Relaxed structures from a DFT study of Ni(CH3C(O)CHC(CH2)O) adsorbed on Al-terminated NiAl(100)

They can include metastable forms and reference structures, such as a clean host or a free molecule. Learned potentials proposed many of the starting structures, and made any amorphous part.

A slab (Al48C5H6Ni37O2), relaxed in rev-vdW-DF2 with the first 48 atoms held:
98
Lattice="10.3862 0 0 -3.9947 9.5872 0 0 0 25" pbc="T T F"
Al 1.997 0.4 6
Al 5.992 1.198 6
Al -0.399 1.997 6
Al 3.595 2.796 6
Al 7.59 3.595 6
Al 1.198 4.394 6
Al 5.193 5.193 6
Al -1.198 5.992 6
Al 2.796 6.791 6
Al 6.791 7.59 6
Al 0.399 8.389 6
Al 4.394 9.188 6
Ni 0 0 7.44
Ni 3.995 0.799 7.44
Ni 7.989 1.598 7.44
Ni 1.598 2.397 7.44
Ni 5.593 3.196 7.44
Ni -0.799 3.995 7.44
Ni 3.196 4.794 7.44
Ni 7.19 5.593 7.44
Ni 0.799 6.392 7.44
Ni 4.794 7.19 7.44
Ni -1.598 7.989 7.44
Ni 2.397 8.788 7.44
Al 1.997 0.4 8.881
Al 5.992 1.198 8.881
Al -0.399 1.997 8.881
Al 3.595 2.796 8.881
Al 7.59 3.595 8.881
Al 1.198 4.394 8.881
Al 5.193 5.193 8.881
Al -1.198 5.992 8.881
Al 2.796 6.791 8.881
Al 6.791 7.59 8.881
Al 0.399 8.389 8.881
Al 4.394 9.188 8.881
Ni 0 0 10.321
Ni 3.995 0.799 10.321
Ni 7.989 1.598 10.321
Ni 1.598 2.397 10.321
Ni 5.593 3.196 10.321
Ni -0.799 3.995 10.321
Ni 3.196 4.794 10.321
Ni 7.19 5.593 10.321
Ni 0.799 6.392 10.321
Ni 4.794 7.19 10.321
Ni -1.598 7.989 10.321
Ni 2.397 8.788 10.321
Al 1.249 4.37 11.706
Al -1.223 6.018 11.723
Al 2.807 6.775 11.741
Al 0.372 8.383 11.746
Al 1.98 0.38 11.79
Al 6.012 1.199 11.812
Al -0.397 1.979 11.76
Al 3.621 2.78 11.79
Al 7.568 3.6 11.755
Al 5.204 5.181 11.778
Al 6.768 7.638 11.782
Al 4.383 9.223 11.803
Ni -0.751 4.039 13.029
Ni 0.772 6.344 13.101
Ni 4.008 0.74 13.239
Ni 1.581 2.348 13.242
Ni 7.207 5.643 13.204
Ni 4.756 7.238 13.214
Ni 2.33 8.706 13.158
Ni 8.055 1.707 13.306
Ni 3.253 4.807 13.268
Ni -1.598 7.946 13.272
Ni 10.306 0.088 13.371
Ni 5.623 3.121 13.374
Al 1.248 4.377 14.46
Al 1.991 0.375 14.635
Al 3.585 2.753 14.606
Al 7.608 3.66 14.587
Al 5.23 5.226 14.597
Al 2.793 6.738 14.631
Al 6.743 7.613 14.612
Al 6.018 1.109 14.731
Al -0.376 2.167 14.747
Al -1.264 5.9 14.686
Al 0.336 8.271 14.681
Al 4.335 9.228 14.692
O -1.737 4.458 15.913
Ni 2.357 8.636 15.885
O -0.243 6.723 16.058
C -0.602 3.634 16.395
C 0.64 4.521 16.524
C 0.752 5.945 16.541
C 2.005 6.666 16.758
H 1.452 4.02 17.067
H 2.771 6.095 17.299
H 1.791 7.615 17.345
H 8.49 2.377 17.599
C -1.008 3.017 17.724
H -0.194 2.387 18.115
H -1.237 3.799 18.47

A slab (Al48C5H6Ni37O2), relaxed in rev-vdW-DF2 with the first 48 atoms held:
98
Lattice="10.3862 0 0 -3.9947 9.5872 0 0 0 25" pbc="T T F"
Al 1.997 0.4 6
Al 5.992 1.198 6
Al -0.399 1.997 6
Al 3.595 2.796 6
Al 7.59 3.595 6
Al 1.198 4.394 6
Al 5.193 5.193 6
Al -1.198 5.992 6
Al 2.796 6.791 6
Al 6.791 7.59 6
Al 0.399 8.389 6
Al 4.394 9.188 6
Ni 0 0 7.44
Ni 3.995 0.799 7.44
Ni 7.989 1.598 7.44
Ni 1.598 2.397 7.44
Ni 5.593 3.196 7.44
Ni -0.799 3.995 7.44
Ni 3.196 4.794 7.44
Ni 7.19 5.593 7.44
Ni 0.799 6.392 7.44
Ni 4.794 7.19 7.44
Ni -1.598 7.989 7.44
Ni 2.397 8.788 7.44
Al 1.997 0.4 8.881
Al 5.992 1.198 8.881
Al -0.399 1.997 8.881
Al 3.595 2.796 8.881
Al 7.59 3.595 8.881
Al 1.198 4.394 8.881
Al 5.193 5.193 8.881
Al -1.198 5.992 8.881
Al 2.796 6.791 8.881
Al 6.791 7.59 8.881
Al 0.399 8.389 8.881
Al 4.394 9.188 8.881
Ni 0 0 10.321
Ni 3.995 0.799 10.321
Ni 7.989 1.598 10.321
Ni 1.598 2.397 10.321
Ni 5.593 3.196 10.321
Ni -0.799 3.995 10.321
Ni 3.196 4.794 10.321
Ni 7.19 5.593 10.321
Ni 0.799 6.392 10.321
Ni 4.794 7.19 10.321
Ni -1.598 7.989 10.321
Ni 2.397 8.788 10.321
Al 6.03 1.199 11.726
Al 3.576 2.818 11.746
Al 0.393 8.354 11.721
Al 1.968 0.403 11.755
Al -0.389 1.994 11.77
Al 7.569 3.592 11.761
Al 1.185 4.403 11.773
Al 5.179 5.201 11.8
Al -1.204 6.022 11.764
Al 2.814 6.761 11.78
Al 6.775 7.611 11.816
Al 4.444 9.163 11.782
Ni 4.039 0.78 13.032
Ni 2.406 8.765 13.118
Ni 8.03 1.58 13.199
Ni 1.609 2.397 13.211
Ni 5.537 3.149 13.177
Ni -0.878 4.033 13.174
Ni 7.194 5.58 13.184
Ni 3.169 4.784 13.322
Ni 0.803 6.402 13.292
Ni -1.6 8.083 13.288
Ni 0.069 0.052 13.448
Ni 4.769 7.121 13.418
Al 0.424 8.423 14.525
Al 6.058 1.153 14.596
Al -0.411 2.092 14.621
Al 3.529 2.765 14.631
Al 1.108 4.372 14.599
Al -1.23 6.016 14.595
Al 4.381 9.194 14.614
Al 2.141 0.475 14.659
Al 7.574 3.583 14.667
Al 5.26 5.114 14.728
Al 2.756 6.747 14.712
Al 6.822 7.551 14.657
Ni 5.54 3.026 15.849
O 3.195 1.404 15.978
O 7.137 0.024 16.058
C 4.594 1.154 16.428
C 2.219 8.764 16.546
C 0.865 9.238 16.524
C 2.611 7.397 16.746
H 3.632 7.282 17.131
H 0.178 8.693 17.195
H 1.88 6.782 17.284
H 4.831 3.017 17.647
C 4.78 1.885 17.752
H 5.702 1.558 18.251
H 3.914 1.722 18.419

A slab (Al48C5H6Ni37O2), relaxed in rev-vdW-DF2 with the first 48 atoms held:
98
Lattice="10.3862 0 0 -3.9947 9.5872 0 0 0 25" pbc="T T F"
Al 1.997 0.4 6
Al 5.992 1.198 6
Al -0.399 1.997 6
Al 3.595 2.796 6
Al 7.59 3.595 6
Al 1.198 4.394 6
Al 5.193 5.193 6
Al -1.198 5.992 6
Al 2.796 6.791 6
Al 6.791 7.59 6
Al 0.399 8.389 6
Al 4.394 9.188 6
Ni 0 0 7.44
Ni 3.995 0.799 7.44
Ni 7.989 1.598 7.44
Ni 1.598 2.397 7.44
Ni 5.593 3.196 7.44
Ni -0.799 3.995 7.44
Ni 3.196 4.794 7.44
Ni 7.19 5.593 7.44
Ni 0.799 6.392 7.44
Ni 4.794 7.19 7.44
Ni -1.598 7.989 7.44
Ni 2.397 8.788 7.44
Al 1.997 0.4 8.881
Al 5.992 1.198 8.881
Al -0.399 1.997 8.881
Al 3.595 2.796 8.881
Al 7.59 3.595 8.881
Al 1.198 4.394 8.881
Al 5.193 5.193 8.881
Al -1.198 5.992 8.881
Al 2.796 6.791 8.881
Al 6.791 7.59 8.881
Al 0.399 8.389 8.881
Al 4.394 9.188 8.881
Ni 0 0 10.321
Ni 3.995 0.799 10.321
Ni 7.989 1.598 10.321
Ni 1.598 2.397 10.321
Ni 5.593 3.196 10.321
Ni -0.799 3.995 10.321
Ni 3.196 4.794 10.321
Ni 7.19 5.593 10.321
Ni 0.799 6.392 10.321
Ni 4.794 7.19 10.321
Ni -1.598 7.989 10.321
Ni 2.397 8.788 10.321
Al -0.393 1.977 11.714
Al 1.198 4.412 11.732
Al 2.783 6.782 11.749
Al 2.017 0.404 11.79
Al 5.975 1.17 11.773
Al 3.618 2.786 11.761
Al 7.587 3.61 11.751
Al 5.19 5.176 11.787
Al -1.228 6.036 11.781
Al 6.81 7.582 11.799
Al 0.384 8.396 11.788
Al 4.409 9.184 11.755
Ni -0.776 3.993 13.05
Ni 7.977 1.61 13.19
Ni 1.584 2.469 13.204
Ni 5.676 3.177 13.231
Ni 3.129 4.778 13.163
Ni 0.781 6.378 13.234
Ni 4.752 7.161 13.159
Ni 2.435 8.713 13.21
Ni 0.072 0.019 13.256
Ni 3.979 0.793 13.315
Ni 7.148 5.537 13.355
Ni -1.608 8.107 13.435
Al -0.443 1.992 14.463
Al 3.685 2.814 14.534
Al 6.042 1.145 14.605
Al -1.25 6.038 14.589
Al 6.705 7.593 14.616
Al 0.473 8.381 14.627
Al 4.414 9.165 14.558
Al 7.649 3.558 14.712
Al 5.156 5.209 14.701
Al 2.807 6.738 14.688
Al 1.972 0.536 14.797
Al 0.996 4.485 14.821
Ni 3.213 4.662 15.879
O -0.575 4.966 15.923
C -1.413 3.823 16.385
C -0.544 2.572 16.516
O 1.572 3.625 16.476
C 0.875 2.51 16.687
C 1.604 1.245 16.793
H 9.301 1.723 16.953
H 1.032 0.459 17.306
H 2.591 1.387 17.256
H 7.69 5.118 17.563
C 8.327 4.229 17.699
H 7.689 3.414 18.075
H -1.292 4.457 18.461

A slab (Al48C5H6Ni37O2), relaxed in rev-vdW-DF2 with the first 48 atoms held:
98
Lattice="10.3862 0 0 -3.9947 9.5872 0 0 0 25" pbc="T T F"
Al 1.997 0.4 6
Al 5.992 1.198 6
Al -0.399 1.997 6
Al 3.595 2.796 6
Al 7.59 3.595 6
Al 1.198 4.394 6
Al 5.193 5.193 6
Al -1.198 5.992 6
Al 2.796 6.791 6
Al 6.791 7.59 6
Al 0.399 8.389 6
Al 4.394 9.188 6
Ni 0 0 7.44
Ni 3.995 0.799 7.44
Ni 7.989 1.598 7.44
Ni 1.598 2.397 7.44
Ni 5.593 3.196 7.44
Ni -0.799 3.995 7.44
Ni 3.196 4.794 7.44
Ni 7.19 5.593 7.44
Ni 0.799 6.392 7.44
Ni 4.794 7.19 7.44
Ni -1.598 7.989 7.44
Ni 2.397 8.788 7.44
Al 1.997 0.4 8.881
Al 5.992 1.198 8.881
Al -0.399 1.997 8.881
Al 3.595 2.796 8.881
Al 7.59 3.595 8.881
Al 1.198 4.394 8.881
Al 5.193 5.193 8.881
Al -1.198 5.992 8.881
Al 2.796 6.791 8.881
Al 6.791 7.59 8.881
Al 0.399 8.389 8.881
Al 4.394 9.188 8.881
Ni 0 0 10.321
Ni 3.995 0.799 10.321
Ni 7.989 1.598 10.321
Ni 1.598 2.397 10.321
Ni 5.593 3.196 10.321
Ni -0.799 3.995 10.321
Ni 3.196 4.794 10.321
Ni 7.19 5.593 10.321
Ni 0.799 6.392 10.321
Ni 4.794 7.19 10.321
Ni -1.598 7.989 10.321
Ni 2.397 8.788 10.321
Al 5.976 1.189 11.745
Al 7.597 3.583 11.712
Al -1.188 6 11.743
Al 1.984 0.432 11.833
Al -0.347 1.973 11.806
Al 3.551 2.795 11.801
Al 1.239 4.378 11.792
Al 5.177 5.182 11.757
Al 2.777 6.772 11.772
Al 6.78 7.633 11.785
Al 0.38 8.412 11.758
Al 4.416 9.18 11.751
Ni 8.002 1.561 13.123
Ni -0.774 4.005 13.129
Ni 7.206 5.589 13.107
Ni 4.782 7.189 13.139
Ni 5.583 3.171 13.193
Ni 0.751 6.418 13.218
Ni -1.624 7.963 13.16
Ni 2.356 8.778 13.22
Ni 4.024 0.879 13.315
Ni 3.239 4.775 13.343
Ni 0.027 0.029 13.48
Ni 1.596 2.374 13.551
Al 7.617 3.569 14.463
Al 6.07 1.163 14.608
Al 1.166 4.472 14.621
Al 5.225 5.269 14.632
Al 2.78 6.812 14.611
Al 0.348 8.381 14.571
Al 4.367 9.12 14.563
Al 2.077 0.306 14.701
Al -0.546 2.118 14.746
Al -1.211 5.988 14.691
Al 6.807 7.518 14.73
Al 3.658 2.845 14.778
Ni 7.214 5.387 15.884
O 8.462 2.777 16.001
O 4.389 3.201 16.455
C 5.967 1.456 16.695
C 5.627 2.843 16.77
H 5.122 0.799 16.938
C 8.048 3.806 16.921
C 6.602 3.877 17.093
H 6.91 1.165 17.166
H -0.366 4.301 17.639
H 6.219 4.62 17.813
C -1.362 4.051 18.033
H -1.271 3.145 18.662
H -1.699 4.881 18.67

A slab (Al48C5H6Ni37O2), relaxed in rev-vdW-DF2 with the first 48 atoms held:
98
Lattice="10.3862 0 0 -3.9947 9.5872 0 0 0 25" pbc="T T F"
Al 1.997 0.4 6
Al 5.992 1.198 6
Al -0.399 1.997 6
Al 3.595 2.796 6
Al 7.59 3.595 6
Al 1.198 4.394 6
Al 5.193 5.193 6
Al -1.198 5.992 6
Al 2.796 6.791 6
Al 6.791 7.59 6
Al 0.399 8.389 6
Al 4.394 9.188 6
Ni 0 0 7.44
Ni 3.995 0.799 7.44
Ni 7.989 1.598 7.44
Ni 1.598 2.397 7.44
Ni 5.593 3.196 7.44
Ni -0.799 3.995 7.44
Ni 3.196 4.794 7.44
Ni 7.19 5.593 7.44
Ni 0.799 6.392 7.44
Ni 4.794 7.19 7.44
Ni -1.598 7.989 7.44
Ni 2.397 8.788 7.44
Al 1.997 0.4 8.881
Al 5.992 1.198 8.881
Al -0.399 1.997 8.881
Al 3.595 2.796 8.881
Al 7.59 3.595 8.881
Al 1.198 4.394 8.881
Al 5.193 5.193 8.881
Al -1.198 5.992 8.881
Al 2.796 6.791 8.881
Al 6.791 7.59 8.881
Al 0.399 8.389 8.881
Al 4.394 9.188 8.881
Ni 0 0 10.321
Ni 3.995 0.799 10.321
Ni 7.989 1.598 10.321
Ni 1.598 2.397 10.321
Ni 5.593 3.196 10.321
Ni -0.799 3.995 10.321
Ni 3.196 4.794 10.321
Ni 7.19 5.593 10.321
Ni 0.799 6.392 10.321
Ni 4.794 7.19 10.321
Ni -1.598 7.989 10.321
Ni 2.397 8.788 10.321
Al 3.612 2.796 11.747
Al 5.203 5.201 11.742
Al 0.387 8.389 11.746
Al 1.989 0.375 11.752
Al 6.012 1.206 11.767
Al -0.413 1.996 11.786
Al 7.618 3.593 11.78
Al 1.176 4.383 11.778
Al -1.199 5.975 11.76
Al 2.792 6.803 11.767
Al 6.783 7.593 11.758
Al 4.391 9.217 11.777
Ni 3.191 4.792 13.098
Ni 3.989 0.823 13.168
Ni 1.621 2.357 13.158
Ni 5.645 3.221 13.248
Ni 7.196 5.598 13.235
Ni 0.778 6.389 13.21
Ni 2.39 8.787 13.197
Ni 7.994 1.648 13.349
Ni 4.779 7.236 13.266
Ni -1.634 7.936 13.271
Ni 6.379 9.563 13.252
Ni -0.772 3.987 13.388
Al 5.135 5.218 14.535
Al 0.404 8.427 14.533
Al 2.01 0.384 14.575
Al 5.951 1.189 14.598
Al -0.327 1.963 14.635
Al 3.585 2.769 14.615
Al -1.132 5.988 14.639
Al 4.354 9.2 14.635
Al 7.583 3.638 14.705
Al 1.271 4.354 14.692
Al 2.734 6.787 14.666
Al 6.768 7.563 14.651
Ni 3.295 4.781 15.858
O 7.384 4.33 16.399
O -1.09 6.416 16.427
C 6.522 5.294 16.684
C 5.14 4.978 16.894
C 6.968 6.677 16.873
C -2.058 7.035 17.035
H 4.999 3.938 17.223
H 6.259 7.296 17.431
H -0.914 8.798 17.445
H 4.599 5.731 17.488
C -1.655 8.151 17.943
H -2.512 8.75 18.276
H -1.16 7.717 18.829
